Calculated properties

We ran r2SCAN+U+rVV10 on the (081) surface of Cu2O [Cmme] and found that its ionization energy is 5.78 eV. Experiment gives Cu2O (Pn-3m) an ionisation energy of 5.15 eV (photoemission threshold).
When the (0 0 1) surface of Ta<sub>2</sub>W<sub>2</sub>O<sub>11</sub> (tantalum tungsten oxide) [C2/m] is calculated with r2SCAN+rVV10, the ionization energy is 8.70 eV.
When the (0 0 1) surface of LiCa<sub>2</sub>IBr<sub>2</sub>ClF [P-1] is calculated with r2SCAN+rVV10, the ionization energy is 7.57 eV.
We ran DFT-r2SCAN on the (0 1 0) surface of perite PbBiO<sub>2</sub>Cl and found that its ionization energy is 6.49 eV.
When the (0001) surface of InGaTe<sub>2</sub> (indium gallium telluride) [P-3m1] is calculated with r2SCAN+rVV10, the ionization energy is 5.20 eV.
We ran DFT-r2SCAN on the (102) surface of Li2CaMgAl2N4 [P21] and found that its ionization energy is 3.70 eV.
When the (1 0 0) surface of Cu<sub>2</sub>ThTi<sub>2</sub>O<sub>7</sub> (copper thorium titanium oxide) [Cmcm] is calculated with DFT-r2SCAN, the ionization energy is 5.09 eV.
When the (1 2 1) surface of YAlS<sub>3</sub> (yttrium aluminum sulfide) [Pnma] is calculated with DFT-r2SCAN, the ionization energy is 6.21 eV.
We ran DFT-r2SCAN on the (3 1 1) surface of Ce<sub>2</sub>ZrO<sub>6</sub> (cerium zirconium oxide) [Ccce] and found that its ionization energy is 6.61 eV.
When the (011) surface of MoB2O6 [Pnma] is calculated with DFT-r2SCAN, the ionization energy is 8.44 eV.
We ran r2SCAN+rVV10 on the (1 0 1) surface of CaTbGaTe<sub>4</sub> (calcium terbium gallium telluride) [Pnma] (remark: 4f levels left out) and found that its ionization energy is 5.18 eV.
We ran DFT-r2SCAN on the (1 1 0) surface of AgSbO<sub>3</sub> [F-43m] and found that its ionization energy is 6.40 eV.
When the (010) surface of Y2Mo3O12 [C2/c] is calculated with DFT-r2SCAN, the ionization energy is 8.08 eV.
We ran DFT-r2SCAN on the (2-1-12) surface of Sc<sub>7</sub>WN<sub>9</sub> (scandium tungsten nitride) [P312] and found that its ionization energy is 4.12 eV.
We ran r2SCAN+rVV10 on the (0001) surface of Cs<sub>4</sub>Hf<sub>5</sub>O<sub>12</sub> (cesium hafnium oxide) [P-3m1] and found that its ionization energy is 4.15 eV.
When the (1 0 0) surface of CaPbTe<sub>2</sub> (calcium lead telluride) [I4<sub>1</sub>/amd] is calculated with r2SCAN+rVV10, the ionization energy is 4.79 eV.
We ran r2SCAN+D4 on the (0 0 1) surface of GaGe<sub>2</sub>Si<sub>15</sub>Te<sub>2</sub> [C2/m] and found that its ionization energy is 4.62 eV.
When the (0 0 1) surface of HfSe<sub>2</sub>I<sub>2</sub> [C2/m] is calculated with r2SCAN+rVV10, the ionization energy is 5.93 eV.
We ran DFT-r2SCAN on the (1 0 5) surface of Sr<sub>2</sub>Cu<sub>2</sub>ZnO<sub>2</sub>Te<sub>2</sub> [I4/mmm] and found that its ionization energy is 3.37 eV.
We ran r2SCAN+rVV10 on the (0001) surface of InSiSe3 [P-31m] and found that its ionization energy is 6.16 eV.
When the (0 0 1) surface of Zn<sub>2</sub>H<sub>2</sub>O [I-4m2] is calculated with DFT-r2SCAN, the ionization energy is 6.41 eV.
We ran DFT-r2SCAN on the (3 1 -1) surface of HfZr<sub>2</sub>O<sub>6</sub> (hafnium zirconium oxide) [P2<sub>1</sub>/c] and found that its ionization energy is 6.81 eV.
When the (001) surface of B2SO6 [P21/c] is calculated with DFT-r2SCAN, the ionization energy is 8.49 eV.
When the (100) surface of Cs2TiO3 [Cmcm] is calculated with r2SCAN+rVV10, the ionization energy is 3.55 eV.
We ran DFT-r2SCAN on the (0 0 1) surface of tetragonal CdP<sub>2</sub> and found that its ionization energy is 4.83 eV.
When the (0 0 1) surface of BiAuCl<sub>4</sub> (bismuth gold chloride) [P4<sub>1</sub>22] is calculated with DFT-r2SCAN, the ionization energy is 6.71 eV.
We ran DFT-r2SCAN on the (1 0 0) surface of NaSr<sub>3</sub>LaTi<sub>5</sub>O<sub>15</sub> [I-42m] and found that its ionization energy is 6.48 eV.
When the (100) surface of OsIrSiP7 [P21] is calculated with DFT-r2SCAN, the ionization energy is 5.49 eV.
When the (0 1 0) surface of NaAgBeSiS<sub>4</sub> [Pc] is calculated with DFT-r2SCAN, the ionization energy is 6.14 eV.
When the (0 0 1) surface of NaTiVO<sub>4</sub> (sodium titanium vanadium oxide) [Pnma] is calculated with DFT-r2SCAN, the ionization energy is 3.91 eV.
We ran DFT-r2SCAN on the (0 0 1) surface of P-Cu<sub>2</sub>WS<sub>4</sub> and found that its ionization energy is 5.87 eV.
When the (1 0 0) surface of Li<sub>6</sub>TlSn<sub>8</sub>Br<sub>24</sub> (lithium thallium tin bromide) [C2] is calculated with DFT-r2SCAN, the ionization energy is 6.41 eV.